Calculated properties

Formula	Symmetry	Method	Remark	Highest zone-center phonon [cm-1]
cubic VCu3	Pm-3m, #221	SevenNet-0 (machine-learned potential)	without LO-TO splitting	266
rhombohedral NaLaSSe	R3m, #160	GGA-PBEsol	without LO-TO splitting	218